* Li5HgBi (R3m), wavelength: 555, thickness: 10: r2SCAN least plasma energy over polarisations 2.36 eV, ratio of the second-greatest to the greatest of the three principal plasma energies 1, reflectance at 555 nm 37 %, plasmonic quality −ε1/ε2 at 555 nm 0.00, lightness L* 68, redness a* 8